the aqueous cleavage of the Si-H bond of Si-H on the dimer of a nine-atom cage cut from Si(100) and capped with H (a cluster model of silicon) by acid hydrolysis with H3O⁺, 3 further explicit waters, etchant at 1 mol/L, direct path with no adduct
functional: ωB97M-V/C-PCM//B3LYP-D4
remark: this method missed its lab check; probably too high, as the hydronium must stay beside the bond
G(reactant complex) − G(separated reactants) at 25 °C: 42.9 kJ/mol
ΔGTS relative to the free reactants at 25 °C (Si–O formed, Si–H broken, H transferred): 185.1 kJ/mol
ΔGPC relative to isolated reactants (T = 25 °C): 3.4 kJ/mol

diamond cubic Si (Fd-3m), Ga on Si's site next to Pt on Si's site, charge 0, spin 1/2, about Cs symmetry, nucleus: Si with 4 Si at 2.35 to 2.36 Å, 5.88 Å from the atom with the most spin, mean of 2 alike
functional: HSE06
remark: the isotropic part lacks core polarization
²⁹Si A-tensor principal component of least magnitude: -16.5 MHz
intermediate-magnitude principal value of the ²⁹Si hyperfine tensor: -17.0 MHz
²⁹Si A-tensor eigenvalue of greatest magnitude: -28.5 MHz

Al on the Si site at the (114)[1-10] symmetric tilt grain boundary in C11b MoSi2, solute on the Si site 3.1 Å away from the interface plane, boundary area of 0.81 nm² per solute atom
functional: r2SCAN
remark: not checked against measurements
E_seg relative to a substitutional site in bulk MoSi2 (negative if bound): 0.10 eV

gas-phase abstraction Sc(acac)3 + H → Sc(CH3C(O)CHC(CH2)O)(acac)2 + H2, acac: acetylacetonate
functional: transition-state theory with Eckart tunneling on PBE0-D3(BJ)//ωB97X-D3(BJ)
remark: not checked against measurements
log10 rate constant (cm3 molecule-1 s-1, 100 °C, high-P limit): -12.2
log10 rate constant (cm3 molecule-1 s-1, 200 °C, high-P limit): -11.8
log10 rate constant (cm3 molecule-1 s-1, 300 °C, high-P limit): -11.5
log10 rate constant (cm3 molecule-1 s-1, 400 °C, high-P limit): -11.3

single Zn adatom at a type-A step edge (square microfacet) of Au(111)
functional: PBEsol
energy change for attachment to the step from the lower terrace, relative to the terrace site: -0.715 eV

Cl-covered In0.5Ga0.5As(110) at a coverage of 16.5 Cl atoms/nm², starting from the clean surface, reaction 1/2 Cl2(g) → Cl(surface), 1.46 nm² surface cell
functional: HSE06//r2SCAN+rVV10
remark: r2SCAN+rVV10 missed its lab check on metals; a rebuilt layer, which a real surface needn't reach; the alloy is an ordered stand-in
mean differential reaction energy over the range from zero to this coverage: -1.33 eV
average reaction energy from 12.3 per nm² to this coverage: -0.98 eV

HfO2 (Pca21), Al on Hf's site next to Ta on Hf's site, in its lowest form at each charge
functional: r2SCAN
remark: not checked against measurements
relaxation volume in charge state +1 with the Fermi level at the valence band maximum: -5.9 Å³
relaxation volume (charge state +1, electron reservoir at the CBM): -4.1 Å³

adjacent Nb_W–C_Se complex in free-standing monolayer 2H-WSe2
functional: dielectric-dependent range-separated hybrid r2SCAN
remark: a charge is only barely stable
favoured charge state q for EF in the middle of the gap: -1 e
upper end of the range of stable charges: 1 e
minimum stable charge state: -2 e

bare Cu2O(111) surface, surface O atom (bonded to Cu, and to C and Al of the adsorbate; 1.2 Å above the adsorbate-free surface's top heavy atom) beside reacted AlMe3 (split into CH3Al (on O), CH3 (on O) and CH3CuO (with CuO from the slab, with no bond to the surface)), 0.81 nm⁻² coverage
functional: r2SCAN ΔSCF on r2SCAN+rVV10 geometries
remark: its lab check passed, but had no case like this; another termination may be more stable; the surface is metastable, as it has a lower form; includes a rearrangement of the slab; other products may be lower
EB(O 1s) (adsorbate-free surface E_vac = 0, calibrated to one experimental line): 536.45 eV
oxygen 1s core-electron binding energy shift (ΔCEBE) from the same level in the substrate: 0.72 eV
initial-state component of the O 1s binding energy shift with respect to the substrate line: -0.91 eV
O 1s XPS shift due to final-state effects, measured from the substrate's own peak: 1.63 eV

cleavage of the Sn–O bond by H3PO4 in water for the Sn(OH)3-OSn(OH)3 cluster model of SnO2, no additional explicit H2O molecules, 1 mol/L etchant, path in which the incoming group first binds to the metal
functional: ωB97M-V/SMD//B3LYP-D4
remark: this method missed its lab check; includes the metal's uptake of water; the metal may hold too few waters; forms with a further bridge, which can be much lower, were left out
G(INT3) − G(separated reactants) at 25 °C with the bond intact and a new non-water group bound to the metal: -32.6 kJ/mol
ΔGPC relative to isolated reactants (T = 25 °C): -11.8 kJ/mol

a-SiOₓ (x = 1.75, Si40O70 model), reaction Si-O + HBr → Si-Br + H-O of one molecule with one Si-O bond, search over bonds of this kind, lowest result
functional: r2SCAN+rVV10
remark: this method missed its lab check on reaction energies; the glass is a bond-switching model
energy of the product minus that of the free molecule plus the empty glass: -0.45 eV

rhombohedral barium titanium oxide, niobium on the barium site
functional: HSE06
emission FWHM at 300 K for hole capture in charge state +2: 0.68 eV

aqueous cleavage of the Si-O bond of SiF-O at a corner of the cage Si4O6, whose other corners bear H (a cluster model of SiO2) by water (helped by H3PO4), 1 M etchant, 3 more waters treated explicitly, associative channel
functional: ωB97M-V/C-PCM//B3LYP-D4
remark: this method missed its lab check
effective activation Gibbs energy at 25 °C (maximum rise above the lowest preceding minimum, reactants included): 51.6 kJ/mol
log10 of the Eyring rate constant per bond (s⁻¹) at 25 °C and 1 M etchant: 3.7

gallium(III) arsenide, gallium vacancy complexed with selenium on the arsenic site, charge -1, spin 1/2, about Cs symmetry, nucleus: As with 4 Ga at 2.45 to 2.49 Å, 4.17 Å from the atom with the most spin, mean of 2 alike
functional: HSE06
remark: probably depends on the cell's size; the isotropic part lacks core polarization; in a test radical the isotropic part was over 25% off the all-electron value
isotropic hyperfine coupling to arsenic-75: 19.1 MHz
axial hyperfine interaction parameter b for ⁷⁵As (where A∥ = a + 2b): 16.3 MHz

amorphous In-Ga-Zn oxide (In:Ga:Zn = 1:4:1), Ga atom (bonded to 4 O; 3.64 Å from the defect) at an O vacancy (charge 0; the missing O was bonded to 1 In, 1 Ga and 2 Zn; nearest metals Zn at 1.7 Å, In at 1.7 Å, Zn at 1.8 Å, Ga at 2.4 Å and Ga at 3.6 Å)
functional: r2SCAN
remark: such values missed their lab check; a learned potential made the glass
⁷¹Ga C_Q: 11.2 MHz
asymmetry ηQ of the quadrupole coupling tensor: 0.40

tungsten disulphide, W knock-on, 2H stacking, CN = 6 (S), 150-atom cell, 0 K, cell parameters from r2SCAN+rVV10, launched in the [-1 0.5 0.5 0.29] direction, 24° off the nearest bond, miss distance 1.0 Å from the S atom 2.2 Å in front, one MD trajectory, 20.6 eV PKA
functional: r2SCAN molecular dynamics
distance of the primary knock-on atom (PKA) from its initial position at 92.96 fs: 2.55 angstrom
distance of the primary knock-on atom (PKA) from its initial position at 141.52 fs: 2.94 angstrom
distance of the primary knock-on atom (PKA) from its initial position at 210.48 fs: 3.23 angstrom
distance of the primary knock-on atom (PKA) from its initial position at 313.69 fs: 3.39 angstrom
distance of the primary knock-on atom (PKA) from its initial position at 472.55 fs: 2.95 angstrom
distance of the primary knock-on atom (PKA) from its initial position at 706.11 fs: 3.09 angstrom

amorphous SiO2 with 4.1 OH per nm², etch step (*O)3SiF + HF(g) → (*O)2SiF2 + *OH (HF breaking the Si-O back bond), at a site where one Si atom starts bonded to F at 1.59, O at 1.60, O at 1.63, O at 1.63 Å, 1.45 nm² cell
functional: transition-state theory on r2SCAN+rVV10
remark: this method missed its lab check on barriers; one patch of a glass that a learned potential made; one site of one small amorphous model; the reference surface relaxed to a lower form; the surface is metastable, as it has a lower form
log10 k (k in s⁻¹) at 25 °C, starting from the adsorbed state: -7.9
log10 k (k in s⁻¹) at 250 °C, starting from the adsorbed state: 0.9
log10 k (k in s⁻¹) at 600 °C, starting from the adsorbed state: 5.5

amorphous indium zinc oxide with an atomic In:Zn ratio of 2:1, O atom (bonded to 4 In; to 4 In and 1 Zn without the defect; 3.13 Å from the defect) at interstitial H (charge -1; as H on metal; nearest metals In at 1.8 Å, Zn at 2.2 Å, Zn at 2.5 Å, In at 2.7 Å and In at 3.0 Å)
functional: r2SCAN
remark: such values missed their lab check; a learned potential made the glass; usually not the lowest form at this charge; includes a lasting rearrangement of the glass; the sign means little, as η is near 1
nuclear quadrupole coupling constant C_Q of ¹⁷O: 1.71 MHz
asymmetry ηQ of the quadrupole coupling tensor: 0.97

amorphous In-Zn oxide (In:Zn = 1:2), Zn atom (neighbours O at 1.90, 2.02 and 2.05 Å; H at 1.60 Å; nearest metal Zn at 2.92 Å; 1.6 Å from the defect) at interstitial H (charge -1; as H on metal; nearest metals Zn at 1.6 Å, In at 2.2 Å, Zn at 2.4 Å, In at 3.1 Å and Zn at 3.1 Å)
functional: r2SCAN
remark: not checked against measurements; a learned potential made the glass; usually not the lowest form at this charge; without the cell's charged background, about 0.2 eV higher per unit of positive charge; with the core hole its sign may differ
initial-state contribution to the Zn 1s binding energy shift from the average over Zn atoms in the defect-free film: 0.28 eV
initial-state Zn 1s core-level binding energy shift relative to the same atom in the defect-free structure: 0.55 eV

zinc-blende BP (F-43m), Sc on B's site, with the pure elements as reservoirs
functional: rev-vdW-DF2 with HSE06 band edges
remark: not converged with the cell's size; not checked against measurements
formation energy for EF in the middle of the band gap: 3.72 eV
favored charge state for the Fermi level at the gap center: 0.00 e

orthorhombic titanium monosilicide (Pnma, #62), gold diffusion by exchange with a vacancy, on the Si site, paired with a V_Si, axes b < c < a
functional: RPBE on r2SCAN geometries
remark: not checked against measurements
impurity–vacancy binding energy (positive if attractive): 0.10 eV

amorphous mixed oxide of indium, gallium and zinc in the atomic proportions 5:1:6, H atom (neighbours Zn at 1.62 Å (which has 3 O), Zn at 1.81 Å (4 O), Zn at 1.90 Å (4 O); nearest O at 2.30 and 2.56 Å) at an O vacancy with one H 4.0 Å away (charge 0; as H on metal; the missing O was bonded to 4 Zn; the metals nearest to the vacant site are Zn at 1.7 Å, Zn at 1.9 Å, Zn at 2.0 Å, In at 2.5 Å and Zn at 3.2 Å)
functional: r2SCAN
remark: a learned potential made the glass; it may ionize in a larger cell; this form is never the stable one in HSE06
s-like net spin within the atom's PAW radius: 0.007 electrons

hydroxylated alpha-phase Al2O3 (0001) with 15.3 × 10¹⁴ bridging OH groups per cm², surface O atom (bonded to 2 Al, and to Ga of the adsorbate; accepting an H bond from O; level with the adsorbate-free surface's top heavy atom) beside the adsorbed product of the step O-H* + GaEt3 → O-GaEt2* + C2H6, 0.73 nm⁻² coverage
functional: HSE06 ΔSCF on r2SCAN+rVV10 geometries
remark: its lab check passed, but had no case like this; the product may have lower forms
oxygen 1s core-electron binding energy shift (ΔCEBE) from the same level in the substrate: -0.32 eV

amorphous In-Zn oxide (In:Zn = 5:1), In atom (bonded to 6 O at 2.04 to 2.39 Å), defect-free, quenched sample 5
functional: r2SCAN
remark: such values missed their lab check, which had only other elements; a learned potential made the glass
¹¹⁵In NMR quadrupolar coupling parameter C_Q: -324 MHz
asymmetry ηQ of the quadrupole coupling tensor: 0.58

homogeneous gas reaction SiCl(CH3)3 + OH → SiCl(CH2)(CH3)2 + H2O (abstraction route)
functional: ωB97X-D3(BJ)
ΔSr(T = 298 K, P = 1 bar): 23.0 J/(mol K)
ΔZPE of reaction: -2.3 kJ/mol

Zn-doped Σ13 (431)[-111] symmetric tilt GB in fcc Cu, solute in place of Cu, solute density per area 1.02 nm⁻²
functional: PBEsol + Landauer transport
remark: the same calculation in r2SCAN missed its lab check on pure metals' clean boundaries; may not be converged
excess specific resistance relative to the clean boundary: -0.009 fΩ m²
area-normalized resistance: 0.132 fΩ m²
mean electron reflection probability: 13.3 %
conductance per area from the Landauer formula: 1.004 ×10¹⁵ S/m²

the reaction Al(N(CH3)2)2* + CuCl* → Al(N(CH3)2)2Cl* + Cu* on Al/Cu-terminated η2-CuAl(001) (axes b < c < a)
functional: harmonic transition-state theory on r2SCAN+rVV10//rev-vdW-DF2
remark: the same calculation in rev-vdW-DF2 missed its lab check on barriers
log10 of the forward reaction rate per site in s⁻¹ at unit coverages and 200 °C: 0.5
log10 of the forward reaction rate per site in s⁻¹ at unit coverages and 300 °C: 2.6
log10 of the forward reaction rate per site in s⁻¹ at unit coverages and 400 °C: 4.2
common logarithm of the rate constant of the back reaction in s⁻¹ per site, at 300 °C and unit coverages: 5.5

trigonal diniobium nitride (P-31m, #162), tin on the nitrogen site, most stable of the symmetry-inequivalent sites
functional: r2SCAN
net Bader charge of tin: -1.02 e
Sn site moment, m(Sn): 0 Bohr magnetons
defect relaxation volume: 25.4 Å³
shortest Sn-Nb interatomic distance: 2.55 angstrom
shortest Sn-N interatomic distance: 3.17 angstrom

clean β-Ga2O3(010) slab, surface Ga atom (bonded to 3 O, and to O of the adsorbate; 0.1 Å below the adsorbate-free surface's top heavy atom) beside intact adsorbed acetylacetone (enol), 0.73 nm⁻² coverage
functional: PBEsol ΔSCF on r2SCAN+rVV10 geometries
remark: its lab check passed, but had no case like this; the surface is metastable, as it has a lower form; at best metastable, as a reacted form is lower; a bond of the surface opens
gallium 2p3/2 core-electron binding energy shift (ΔCEBE) from the same level in the substrate: -0.19 eV

shorted capacitor of polar (Pca21) Hf0.5Zr0.5O2 (001) on Ti-ended TiN(111) and under Ir(111), 8 cation planes thick, ordered alloy, rock-salt TiN and fcc Ir strained to fit the film, abrupt single-domain model, polarization counted from cubic fluorite, polarized toward the top interface
functional: spin-polarized r2SCAN+rVV10 on geometries relaxed without spin
remark: the same calculation in HSE06 missed its lab check; the top electrode is strained by up to 6.9%
Φn (P pointing away from the interface): 1.17 eV
φBn at the interface where P points from the film into the electrode: 2.94 eV
Schottky barrier for holes ΦBp (P away from the contact): 3.49 eV
hole injection barrier at the electrode to which the polarization points: 1.72 eV

single Rh adatom at a densely packed step edge of Ag(100)
functional: RPBE
remark: the same calculation in r2SCAN+rVV10 missed its lab check on metal adatoms; the adatom is metastable, as it's lower once it enters or rearranges the surface
adsorption energy at the base of the step, with respect to an isolated atom (negative means binding): -3.079 eV

a-Hf0.5Zr0.5O2/a-SiO2 stack, Zr atom (bonded to 6 O at 2.05 to 2.38 Å; 2.1 Å from the defect's centre; 4.9 Å into the amorphous Hf0.5Zr0.5O2 from the other interface) at an O vacancy (charge -2; 5.6 Å into the amorphous Hf0.5Zr0.5O2 from the interface) in a stack
functional: r2SCAN ΔSCF on HSE06 geometries
remark: atoms' shifts narrowly missed their lab check; one small model of the interface; includes a wider rearrangement of the stack
change in the same atom's Zr 3d binding energy on introducing the defect: -1.94 eV